Within RPA@r2SCAN, PdNi5Ti2 [I4/mmm, tetragonal] is found to have a ΔH_mix relative to TiPd3 (Pm-3m) and TiNi3 (Pm-3m) of 31.68 meV per atom. PdNi2Ti [P4/mmm, tetragonal] was studied in MS0 (remark: doubtful: it includes the strain energy of another functional's geometry), where its ΔH_mix relative to TiPd3 (Pm-3m) and TiNi3 (Pm-3m) equals 32.60 meV per atom.